Relaxed structures from a DFT study of interstitial H near the interface of orthorhombic HfO2(100) on amorphous SiO2

They can include metastable forms and reference structures, such as a clean host or a free molecule. Learned potentials proposed many of the starting structures, and made any amorphous part.

A periodic cell (HHf50O174Si37, charge -1), relaxed in r2SCAN:
262
Lattice="11.2608 0 0 0.0512 11.2991 0 0 0 25.829" pbc="T T T"
O 11.144 10.283 0.005
O 6.703 1.139 0.066
O 2.863 6.061 0.144
O 9.244 1.942 0.246
O 4.909 7.707 0.208
O 0.322 6.792 0.313
O 7.217 8.892 0.283
O 4.845 4.18 0.418
O 2.432 10.96 0.379
Hf 2.413 1.874 0.93
Hf 9.068 4.132 0.9
Hf 1.078 4.976 0.901
Hf 11.253 8.624 1.143
Hf 3.532 9.339 1.077
Hf 6.8 10.773 1.199
Hf 5.9 2.823 1.301
Hf 4.612 5.921 1.254
Hf 10.405 0.665 1.386
Hf 8.201 7.415 1.376
O 8.744 10.733 1.722
O 4.236 1.618 1.769
O 10.867 3.7 1.803
O 6.551 6.215 1.844
O 1.839 8.453 1.891
O 0.94 1.121 2.427
O 2.025 3.429 2.416
O 7.681 3.356 2.394
O 5.354 10.089 2.388
O 8.862 5.618 2.549
O 9.91 7.931 2.519
O 4.148 7.926 2.635
O 10.991 10.227 2.642
O 6.481 1.06 2.682
O 3.248 5.601 2.655
O 0.732 6.115 2.935
O 5.307 3.993 3.031
O 7.503 8.603 3.015
O 3.027 10.7 3.001
O 9.762 1.647 3.093
Hf 4.612 0.542 3.572
Hf 0.269 2.867 3.577
Hf 7.034 5.12 3.608
Hf 2.415 7.318 3.591
Hf 9.239 9.683 3.676
Hf 5.643 8.582 3.936
Hf 1.258 10.863 3.942
Hf 7.923 1.84 3.986
Hf 3.433 4.077 3.988
Hf 10.27 6.3 3.979
O 3.478 1.973 4.439
O 10.295 4.235 4.494
O 5.796 6.512 4.46
O 1.245 8.769 4.485
O 8.058 11.073 4.5
O 0.504 1.308 4.993
O 7.272 3.581 5.034
O 9.533 8.096 5.023
O 5.042 10.337 4.997
O 2.736 5.822 5.099
O 1.67 3.554 5.198
O 8.435 5.827 5.182
O 3.924 8.069 5.227
O 10.669 10.361 5.226
O 6.144 1.317 5.277
O 9.118 2.034 5.744
O 4.648 4.26 5.713
O 0.166 6.521 5.711
O 6.912 8.806 5.682
O 2.442 11.055 5.702
Hf 2.292 1.808 6.242
Hf 4.552 6.341 6.245
Hf 0.07 8.616 6.23
Hf 6.82 10.873 6.244
Hf 9.066 4.091 6.257
Hf 10.319 0.643 6.575
Hf 5.834 2.885 6.631
Hf 1.356 5.126 6.629
Hf 8.084 7.412 6.56
Hf 3.633 9.655 6.579
O 10.891 3.961 7.147
O 6.395 6.209 7.09
O 1.908 8.524 7.112
O 8.634 10.792 7.14
O 4.108 1.74 7.162
O 0.826 1.142 7.562
O 9.861 7.937 7.61
O 5.391 10.214 7.62
O 7.608 3.435 7.687
O 3.144 5.647 7.667
O 8.745 5.671 7.807
O 4.263 7.952 7.824
O 10.994 10.181 7.782
O 6.5 1.162 7.926
O 1.98 3.383 7.904
O 0.76 6.237 8.333
O 7.496 8.527 8.322
O 9.734 1.738 8.41
O 5.234 3.938 8.41
O 3.064 10.781 8.356
Hf 2.497 7.405 8.846
Hf 9.186 9.706 8.84
Hf 4.721 0.648 8.918
Hf 0.178 2.878 8.914
Hf 6.918 5.203 8.879
Hf 1.214 10.788 9.114
Hf 10.165 6.401 9.155
Hf 7.896 1.922 9.314
Hf 3.408 4.029 9.322
Hf 5.675 8.674 9.26
O 1.197 8.728 9.627
O 5.663 6.574 9.659
O 10.267 4.325 9.81
O 8.219 11.211 9.922
O 3.506 1.949 9.961
O 0.625 1.222 10.073
O 2.706 5.816 10.228
O 9.554 8.14 10.2
O 5.133 10.435 10.21
O 10.656 10.346 10.319
O 7.266 3.701 10.375
O 8.371 5.951 10.372
O 3.858 8.173 10.501
O 6.146 1.451 10.579
O 1.588 3.528 10.607
O 6.958 8.91 10.943
O 4.623 4.29 11.026
O 11.249 6.534 10.999
O 9.096 2.192 11.134
O 2.232 10.805 11.093
Hf 4.43 6.384 11.409
Hf 0.119 8.636 11.4
Hf 2.153 1.549 11.484
Hf 8.998 4.256 11.474
Hf 9.94 0.402 11.649
Hf 6.696 10.921 11.626
Hf 1.213 5.246 11.839
Hf 8.198 7.528 11.818
Hf 5.879 3.033 12.07
O 6.348 6.329 12.124
O 1.806 8.198 12.269
Hf 3.319 9.471 12.285
O 10.795 3.965 12.513
O 0.275 1.465 12.583
O 8.427 11.027 12.551
O 2.997 5.782 12.801
O 9.875 8.133 12.846
O 3.452 0.976 12.92
O 10.959 10.27 12.898
O 8.745 5.771 12.976
O 5.163 10.331 13.031
O 6.063 1.247 13.089
O 4.591 7.71 13.136
O 7.44 3.769 13.187
O 1.869 3.256 13.263
Si 0.254 2.841 13.417
O 4.524 3.405 13.542
Si 6.074 7.188 13.543
O 7.267 8.228 13.521
Si 4.769 0.481 13.743
O 0.796 5.83 13.764
Si 10.324 9.226 13.986
Si 7.781 5.108 14.132
O 2.713 9.835 14.163
Si 2.28 6.105 14.3
Si 3.159 3.491 14.358
O 6.443 5.966 14.585
O 0.332 8.674 14.801
O 10.923 2.603 14.856
O 9.184 9.536 15.082
O 2.9 4.869 15.151
O 2.561 7.416 15.175
Si 1.894 8.9 15.182
O 4.722 0.607 15.369
O 2.873 2.334 15.445
O 8.629 4.902 15.485
O 0.402 0.246 15.934
Si 11.038 1.706 16.21
Si 4.091 1.773 16.346
O 9.475 7.263 16.413
O 5.142 3.009 16.531
Si 9.181 8.86 16.575
O 9.542 1.429 16.746
Si 9.361 5.68 16.727
O 1.8 9.493 16.708
O 10.771 4.938 17.017
Si 0.542 10.429 17.141
O 0.615 2.613 17.255
O 7.739 9.054 17.319
O 10.415 9.591 17.352
O 7.554 2.873 17.466
O 3.566 1.389 17.832
Si 6.077 3.38 17.808
Si 8.768 2.004 18.053
Si 11.111 3.766 18.105
O 8.623 5.46 18.131
O 6.103 4.948 18.201
O 0.718 0.028 18.473
O 9.827 3.014 18.774
Si 7.142 8.802 18.836
O 8.193 0.8 18.941
Si 7.317 5.662 19.042
O 5.536 2.534 19.066
O 7.153 7.238 19.154
O 5.584 9.175 19.191
Si 4.139 1.773 19.327
O 0.776 4.348 19.267
O 1.417 6.907 19.643
O 8.148 9.599 19.799
O 0.644 9.342 19.982
Si 0.4 10.923 20.002
O 4.399 0.395 20.081
Si 8.565 11.111 20.213
Si 1.238 5.448 20.327
O 3.292 2.692 20.382
O 3.171 8.806 20.395
O 10.159 11.22 20.404
O 7.512 5.031 20.508
Si 1.659 8.246 20.528
Si 4.783 8.899 20.597
H 8.263 2.316 21.041
O 2.67 5.111 20.951
O 1.264 0.414 21.06
O 5.131 4.417 21.164
O 5.232 7.514 21.309
Si 3.642 3.925 21.415
O 7.774 0.158 21.564
O 0.204 5.566 21.581
Si 4.761 0.261 21.673
O 5.192 9.994 21.719
Si 6.601 4.638 21.813
Si 7.435 1.754 22.147
O 1.145 7.954 22.05
O 5.778 1.386 22.161
O 3.408 0.443 22.524
Si 1.829 0.666 22.539
O 7.112 3.392 22.631
Si 0.472 6.647 22.764
O 6.478 5.881 22.859
Si 5.455 7.115 22.858
O 3.452 3.718 23.024
O 1.485 2.148 23.11
O 4.051 6.808 23.599
O 10.37 6.802 23.622
O 1.26 10.913 23.627
O 8.146 1.446 23.661
O 6.161 8.307 23.727
O 1.598 6.225 23.835
Si 2.581 2.88 24.097
Si 2.794 7.006 24.622
O 3.37 1.791 24.975
Si 7.898 1.979 25.119
Si 10.142 6.468 25.208
O 2.588 8.523 25.158
Si 5.852 8.741 25.222
Si 1.14 11.113 25.205
O 1.892 3.609 25.446
O 10.634 4.809 25.459
O 7.41 3.466 25.596
O 5.173 10.161 25.612
O 0.592 1.285 25.729
O 8.603 5.923 25.774
O 9.638 8.02 25.798

A periodic cell (HHf50O174Si37, net moment 1 μB), relaxed in r2SCAN:
262
Lattice="11.2608 0 0 0.0512 11.2991 0 0 0 25.829" pbc="T T T"
O 9.636 7.99 0.015
O 11.149 10.242 0.038
O 6.692 1.096 0.128
O 2.867 6.023 0.148
O 4.928 7.65 0.221
O 9.258 1.912 0.28
O 0.339 6.78 0.321
O 7.233 8.853 0.285
O 4.846 4.151 0.418
O 2.441 10.928 0.37
Hf 2.399 1.854 0.935
Hf 9.067 4.125 0.946
Hf 1.087 4.968 0.947
Hf 3.54 9.3 1.067
Hf 11.243 8.592 1.19
Hf 6.796 10.708 1.241
Hf 5.87 2.801 1.347
Hf 4.608 5.883 1.285
Hf 10.413 0.628 1.431
Hf 8.192 7.388 1.411
O 8.744 10.716 1.747
O 4.217 1.601 1.778
O 10.86 3.69 1.831
O 6.548 6.188 1.869
O 1.849 8.43 1.878
O 0.942 1.099 2.446
O 7.665 3.328 2.412
O 2.013 3.401 2.426
O 5.313 10.059 2.384
O 8.855 5.593 2.572
O 4.146 7.887 2.64
O 9.89 7.91 2.558
O 6.458 1.024 2.715
O 3.203 5.574 2.653
O 10.987 10.204 2.671
O 0.714 6.113 2.943
O 5.283 3.997 3.032
O 7.478 8.623 3.007
O 3.011 10.68 3.02
O 9.758 1.628 3.114
Hf 4.586 0.519 3.594
Hf 0.259 2.849 3.604
Hf 7.026 5.104 3.638
Hf 2.41 7.307 3.606
Hf 9.232 9.669 3.71
Hf 7.91 1.817 4.011
Hf 3.413 4.065 4.01
Hf 10.262 6.286 4.013
Hf 5.626 8.565 3.955
Hf 1.254 10.847 3.972
O 3.47 1.965 4.453
O 10.29 4.222 4.513
O 5.788 6.5 4.473
O 1.233 8.752 4.492
O 8.052 11.06 4.521
O 0.496 1.295 5.017
O 7.259 3.565 5.048
O 9.519 8.084 5.047
O 5.035 10.324 5.008
O 2.727 5.813 5.108
O 1.66 3.544 5.212
O 8.424 5.813 5.197
O 3.912 8.059 5.238
O 10.663 10.348 5.248
O 6.138 1.303 5.301
O 4.639 4.251 5.722
O 0.158 6.512 5.729
O 6.902 8.794 5.688
O 2.439 11.048 5.72
O 9.109 2.023 5.758
Hf 2.284 1.802 6.266
Hf 9.059 4.079 6.279
Hf 4.543 6.331 6.264
Hf 0.063 8.608 6.254
Hf 6.812 10.862 6.266
Hf 10.312 0.637 6.6
Hf 8.074 7.405 6.581
Hf 3.626 9.646 6.601
Hf 5.824 2.874 6.65
Hf 1.349 5.119 6.651
O 6.386 6.202 7.103
O 1.902 8.515 7.123
O 4.099 1.734 7.177
O 10.885 3.954 7.161
O 8.629 10.786 7.153
O 0.823 1.137 7.59
O 9.854 7.934 7.626
O 5.382 10.207 7.636
O 7.6 3.429 7.704
O 3.137 5.641 7.68
O 8.738 5.666 7.816
O 4.255 7.945 7.839
O 10.99 10.177 7.802
O 6.489 1.157 7.942
O 1.973 3.379 7.917
O 0.756 6.237 8.346
O 7.488 8.524 8.332
O 9.728 1.734 8.423
O 5.227 3.933 8.424
O 3.055 10.773 8.371
Hf 4.712 0.645 8.938
Hf 0.171 2.876 8.933
Hf 6.912 5.201 8.893
Hf 2.49 7.404 8.862
Hf 9.178 9.708 8.858
Hf 1.207 10.794 9.138
Hf 10.157 6.405 9.165
Hf 7.886 1.921 9.329
Hf 3.404 4.025 9.337
Hf 5.669 8.672 9.276
O 1.199 8.735 9.644
O 5.661 6.572 9.675
O 10.262 4.33 9.813
O 8.2 11.21 9.924
O 3.49 1.946 9.969
O 0.6 1.224 10.111
O 2.707 5.817 10.241
O 9.549 8.144 10.214
O 5.125 10.434 10.227
O 10.647 10.349 10.335
O 7.259 3.707 10.395
O 8.365 5.957 10.376
O 3.856 8.169 10.519
O 6.137 1.458 10.593
O 1.582 3.532 10.613
O 4.617 4.285 11.044
O 11.243 6.544 11.004
O 6.952 8.914 10.953
O 9.094 2.2 11.141
O 2.236 10.818 11.114
Hf 4.435 6.381 11.426
Hf 0.114 8.641 11.415
Hf 2.15 1.561 11.504
Hf 9 4.265 11.476
Hf 6.704 10.928 11.631
Hf 9.96 0.422 11.663
Hf 1.215 5.262 11.836
Hf 8.196 7.537 11.825
Hf 5.892 3.049 12.092
O 6.352 6.324 12.144
O 1.802 8.201 12.283
Hf 3.325 9.469 12.283
O 10.804 3.983 12.5
O 8.439 11.033 12.549
O 0.271 1.485 12.633
O 2.996 5.796 12.816
O 3.467 1.022 12.932
O 9.861 8.164 12.862
O 10.973 10.29 12.906
O 8.762 5.789 12.966
O 5.157 10.348 13.034
O 6.082 1.26 13.1
O 7.466 3.781 13.213
O 4.597 7.708 13.159
O 1.883 3.279 13.263
Si 0.263 2.882 13.427
O 7.268 8.236 13.532
O 4.543 3.438 13.573
Si 6.081 7.189 13.562
Si 4.78 0.501 13.74
O 0.784 5.855 13.755
Si 10.305 9.268 13.991
Si 7.818 5.13 14.138
O 2.702 9.855 14.153
Si 2.263 6.135 14.3
Si 3.165 3.514 14.364
O 6.476 5.973 14.607
O 0.301 8.713 14.827
O 10.953 2.739 14.888
O 9.165 9.622 15.08
O 2.866 4.889 15.16
O 2.525 7.442 15.19
Si 1.873 8.936 15.176
O 4.747 0.635 15.368
O 2.877 2.356 15.463
O 8.715 4.973 15.473
O 0.434 0.413 15.971
Si 4.12 1.8 16.333
Si 11.096 1.886 16.264
O 5.114 3.091 16.488
O 9.383 7.381 16.467
Si 9.159 8.989 16.588
O 11.022 5.275 16.733
Si 9.485 5.781 16.664
O 1.789 9.578 16.684
O 9.632 1.629 16.844
Si 0.556 10.542 17.119
O 0.681 2.82 17.269
O 7.546 2.941 17.344
O 10.414 9.72 17.337
O 7.741 9.239 17.377
Si 0.828 4.404 17.605
Si 6.095 3.506 17.704
O 3.687 1.377 17.846
O 6.234 5.089 18.025
Si 8.651 2.02 18.052
O 8.85 5.375 18.104
O 0.765 0.097 18.478
O 7.955 0.68 18.63
Si 7.09 8.837 18.83
Si 7.476 5.707 18.896
O 5.561 2.742 19.026
O 7.411 7.288 19.049
O 0.441 4.494 19.211
O 5.485 8.964 19.154
Si 4.266 1.823 19.315
O 9.383 2.679 19.326
H 9.945 3.461 19.302
O 1.304 6.929 19.675
O 0.67 9.413 20.013
O 7.813 9.734 19.962
Si 0.311 10.967 19.954
Si 8.43 11.221 19.994
O 4.719 0.51 20.115
O 10.007 11.123 20.131
Si 1.089 5.461 20.328
O 3.306 2.629 20.363
O 7.491 5.066 20.372
O 3.144 8.683 20.451
Si 1.593 8.25 20.567
Si 4.752 8.745 20.602
O 2.537 5.017 20.855
O 0.951 0.531 21.112
O 5.046 4.425 21.114
O 7.855 0.75 21.254
O 5.278 7.4 21.332
Si 3.557 3.902 21.375
Si 6.565 4.605 21.612
O 0.13 5.557 21.629
Si 4.679 0.149 21.701
O 5.133 9.895 21.686
O 7.174 3.215 22.136
O 1.051 7.967 22.075
O 3.229 0.352 22.321
Si 7.185 1.634 22.385
Si 1.677 0.678 22.529
O 5.676 1.081 22.567
O 6.505 5.702 22.813
Si 0.436 6.643 22.803
Si 5.498 6.974 22.881
O 3.41 3.688 22.986
O 1.43 2.162 23.128
O 4.093 6.68 23.616
O 1.194 10.911 23.64
O 8.064 1.434 23.738
O 10.347 6.787 23.668
O 6.211 8.165 23.747
O 1.612 6.213 23.811
Si 2.549 2.871 24.102
Si 2.822 6.953 24.621
O 3.339 1.756 24.943
O 2.652 8.483 25.121
Si 7.889 1.94 25.236
Si 5.873 8.671 25.225
Si 1.129 11.084 25.227
Si 10.14 6.445 25.253
O 1.889 3.593 25.462
O 10.633 4.794 25.499
O 7.403 3.439 25.606
O 5.197 10.102 25.586
O 0.581 1.255 25.753
O 8.593 5.898 25.8

A periodic cell (HHf50O174Si37, net moment 1 μB), relaxed in r2SCAN:
262
Lattice="11.2608 0 0 0.0512 11.2991 0 0 0 25.829" pbc="T T T"
O 9.646 7.954 0.04
O 11.151 10.213 0.031
O 2.881 5.987 0.11
O 6.726 1 0.178
O 9.291 1.878 0.237
O 4.935 7.586 0.196
O 0.369 6.779 0.293
O 7.252 8.795 0.262
O 4.845 4.094 0.366
O 2.45 10.896 0.378
Hf 9.095 4.086 0.892
Hf 2.385 1.841 0.961
Hf 1.105 4.99 1
Hf 3.551 9.271 1.071
Hf 11.222 8.567 1.201
Hf 5.872 2.769 1.346
Hf 4.601 5.807 1.275
Hf 6.823 10.584 1.319
Hf 10.426 0.637 1.443
Hf 8.173 7.31 1.472
O 8.792 10.754 1.746
O 4.207 1.593 1.777
O 10.906 3.616 1.779
O 6.542 6.142 1.808
O 1.851 8.407 1.854
O 0.955 1.09 2.447
O 7.648 3.302 2.394
O 2.024 3.373 2.448
O 5.226 10.052 2.372
O 8.976 5.464 2.466
O 3.114 5.557 2.587
O 4.146 7.845 2.636
O 9.868 7.928 2.587
O 6.444 0.989 2.743
O 11.006 10.202 2.669
O 0.671 6.12 2.922
O 7.417 8.871 2.887
O 5.247 4.06 2.961
O 2.988 10.675 3.031
O 9.76 1.634 3.118
Hf 4.567 0.508 3.589
Hf 0.246 2.857 3.604
Hf 7.08 5.164 3.592
Hf 2.386 7.3 3.583
Hf 9.234 9.706 3.691
Hf 5.622 8.555 3.944
Hf 7.896 1.839 4.005
Hf 3.417 4.07 3.985
Hf 10.184 6.307 3.995
Hf 1.249 10.852 3.979
O 3.481 1.978 4.454
O 10.292 4.217 4.512
O 5.767 6.506 4.471
O 1.232 8.755 4.485
O 8.08 11.091 4.547
O 0.499 1.305 5.015
O 7.258 3.584 5.044
O 5.046 10.325 5.002
O 2.732 5.818 5.077
O 9.492 8.117 5.054
O 1.664 3.555 5.21
O 8.45 5.799 5.227
O 3.904 8.073 5.234
O 10.671 10.358 5.248
O 6.142 1.313 5.312
O 4.634 4.256 5.713
O 0.15 6.527 5.703
O 6.907 8.796 5.662
O 2.452 11.063 5.722
O 9.11 2.032 5.759
Hf 4.55 6.334 6.234
Hf 0.061 8.608 6.234
Hf 2.293 1.818 6.255
Hf 9.065 4.073 6.272
Hf 6.821 10.87 6.252
Hf 10.314 0.646 6.586
Hf 5.834 2.894 6.629
Hf 1.341 5.135 6.618
Hf 8.078 7.415 6.569
Hf 3.633 9.654 6.588
O 6.384 6.218 7.101
O 1.899 8.535 7.12
O 4.106 1.75 7.176
O 10.894 3.971 7.159
O 8.63 10.8 7.165
O 0.823 1.148 7.576
O 9.855 7.946 7.627
O 5.388 10.217 7.629
O 7.602 3.442 7.707
O 3.129 5.657 7.66
O 8.736 5.68 7.822
O 4.256 7.961 7.843
O 10.992 10.185 7.796
O 6.499 1.167 7.947
O 1.983 3.389 7.906
O 0.755 6.254 8.332
O 7.489 8.542 8.329
O 9.733 1.75 8.424
O 5.231 3.959 8.416
O 3.065 10.787 8.369
Hf 2.49 7.414 8.839
Hf 9.185 9.72 8.847
Hf 4.718 0.656 8.918
Hf 0.18 2.892 8.916
Hf 6.912 5.219 8.877
Hf 1.213 10.803 9.112
Hf 10.159 6.42 9.15
Hf 7.891 1.939 9.316
Hf 3.407 4.047 9.309
Hf 5.671 8.689 9.266
O 1.212 8.746 9.646
O 5.665 6.591 9.679
O 10.262 4.347 9.802
O 8.231 11.23 9.949
O 3.514 1.968 9.964
O 0.629 1.234 10.084
O 2.718 5.837 10.231
O 9.552 8.159 10.217
O 5.139 10.451 10.225
O 10.662 10.361 10.326
O 7.258 3.722 10.387
O 8.366 5.976 10.375
O 3.859 8.191 10.537
O 6.15 1.47 10.598
O 1.583 3.553 10.589
O 4.615 4.301 11.045
O 11.258 6.567 10.993
O 6.956 8.928 10.961
O 9.098 2.22 11.139
O 2.253 10.825 11.106
Hf 4.445 6.398 11.419
Hf 0.123 8.658 11.399
Hf 2.17 1.566 11.469
Hf 9.002 4.282 11.454
Hf 9.937 0.431 11.636
Hf 6.707 10.942 11.632
Hf 1.231 5.283 11.809
Hf 8.202 7.552 11.815
Hf 5.889 3.056 12.066
O 6.36 6.341 12.149
O 1.794 8.238 12.315
Hf 3.33 9.484 12.279
O 10.816 4.011 12.465
O 0.28 1.497 12.587
O 8.439 11.047 12.567
O 2.996 5.824 12.808
O 3.46 1.029 12.936
O 9.874 8.172 12.863
O 10.97 10.317 12.902
O 8.768 5.8 12.962
O 5.157 10.363 13.048
O 6.081 1.275 13.104
O 1.911 3.3 13.207
O 7.457 3.789 13.196
O 4.602 7.723 13.168
Si 0.297 2.903 13.35
O 7.281 8.245 13.544
O 4.554 3.437 13.581
Si 6.087 7.207 13.561
Si 4.777 0.521 13.74
O 0.783 5.856 13.751
Si 10.307 9.289 13.971
Si 7.804 5.136 14.106
O 2.721 9.871 14.186
Si 3.162 3.528 14.341
Si 2.26 6.136 14.293
O 6.479 5.987 14.611
O 11.049 2.759 14.831
O 0.292 8.767 14.854
O 2.876 4.896 15.148
O 9.16 9.62 15.077
O 2.508 7.441 15.198
Si 1.879 8.938 15.172
O 4.738 0.673 15.379
O 2.834 2.366 15.439
O 8.698 4.947 15.448
O 0.379 0.321 15.917
Si 11.079 1.816 16.124
Si 4.066 1.826 16.324
O 9.472 7.348 16.409
O 9.52 1.628 16.521
O 5.038 3.133 16.521
Si 9.154 8.935 16.547
Si 9.398 5.755 16.668
O 1.772 9.549 16.718
O 10.811 5.034 17.022
Si 0.504 10.479 17.079
O 0.606 2.648 17.268
O 7.48 3.033 17.326
O 7.721 9.132 17.346
O 10.354 9.697 17.374
Si 6.014 3.546 17.731
O 3.626 1.403 17.846
Si 8.738 2.189 17.799
Si 11.108 3.829 18.073
O 6.074 5.117 18.136
O 8.621 5.528 18.057
O 0.653 0.082 18.454
O 8.229 0.883 18.624
O 9.762 3.092 18.674
Si 7.052 8.852 18.809
O 5.561 2.69 19.028
Si 7.334 5.761 18.962
O 5.464 9.046 19.148
O 7.304 7.338 19.232
Si 4.221 1.833 19.311
O 0.73 4.321 19.304
O 1.347 6.887 19.661
O 7.85 9.86 19.833
Si 0.445 10.921 19.949
Si 8.33 0.044 19.954
O 0.62 9.359 19.982
O 4.664 0.497 20.087
O 3.295 2.644 20.386
O 7.493 5.037 20.388
Si 1.201 5.423 20.356
O 3.114 8.742 20.442
O 10.054 11.236 20.403
Si 1.591 8.206 20.561
Si 4.731 8.766 20.596
O 2.66 5.086 20.925
O 0.998 0.489 21.131
O 7.906 0.863 21.236
O 5.11 4.324 21.168
H 10.062 0.387 21.264
O 5.238 7.41 21.307
Si 3.596 3.891 21.43
O 0.184 5.531 21.611
Si 4.683 0.155 21.677
Si 6.605 4.61 21.668
O 5.17 9.912 21.663
O 1.015 7.963 22.049
O 7.27 3.254 22.228
O 3.253 0.325 22.334
Si 7.188 1.677 22.437
O 5.682 1.126 22.491
Si 1.723 0.673 22.589
O 6.525 5.752 22.804
Si 0.437 6.62 22.804
Si 5.485 6.999 22.872
O 3.425 3.664 23.024
O 1.436 2.167 23.108
O 4.089 6.655 23.577
O 1.192 10.897 23.644
O 10.347 6.767 23.655
O 6.181 8.2 23.715
O 8.049 1.339 23.753
O 1.634 6.208 23.776
Si 2.545 2.863 24.143
Si 2.835 6.939 24.612
O 3.308 1.7 24.927
O 2.676 8.472 25.083
Si 5.88 8.632 25.235
Si 7.886 1.855 25.273
Si 10.14 6.431 25.258
Si 1.139 11.05 25.253
O 1.897 3.575 25.49
O 10.663 4.793 25.496
O 7.389 3.36 25.581
O 5.201 10.055 25.608
O 0.596 1.23 25.739
O 8.591 5.866 25.756
